r2SCAN+rVV10 predicts that Cs3PrDy2S6 (C2/m) has an average QTAIM charge of Cs of 0.79 e, an average QTAIM charge of Pr of 1.97 e, an average QTAIM charge of Dy of 1.97 e and an average QTAIM charge of S of -1.38 e.

r2SCAN+rVV10 predicts that C6H4N10S2Zn (C2/c) has an average QTAIM charge of Zn of 1.33 e, an average QTAIM charge of C of 0.89 e, an average QTAIM charge of N of -0.81 e, an average QTAIM charge of H of 0.21 e and an average QTAIM charge of S of 0.25 e.

r²SCAN predicts that Zr₂BaO₅ (C2/m, #12) has an average QTAIM charge of Ba of 1.62 e, an average QTAIM charge of Zr of 2.61 e and an average QTAIM charge of O of -1.37 e.

r²SCAN predicts that InPt₂Pd₈ (C2/m, #12) has an average QTAIM charge of Pd of -0.07 e, an average QTAIM charge of Pt of -0.18 e and an average QTAIM charge of In of 0.89 e.

r²SCAN gives Sc₂GeSb (Cmcm, #63) an average QTAIM charge of Sc of 1.52 e, an average QTAIM charge of Ge of -1.43 e and an average QTAIM charge of Sb of -1.61 e.

r²SCAN gives ZnPt₂Cr (I4/mmm, #139) an average QTAIM charge of Cr of 1.08 e, an average QTAIM charge of Pt of -0.81 e and an average QTAIM charge of Zn of 0.55 e.

r²SCAN predicts that Ni6ZnIn (P4/mmm) has an average QTAIM charge of Ni of -0.14 e, an average QTAIM charge of Zn of 0.32 e and an average QTAIM charge of In of 0.54 e.

r²SCAN predicts that Sn₃La₅Se (P6₃/mcm, #193) has an average QTAIM charge of La of 1.38 e, an average QTAIM charge of Sn of -1.86 e and an average QTAIM charge of Se of -1.34 e.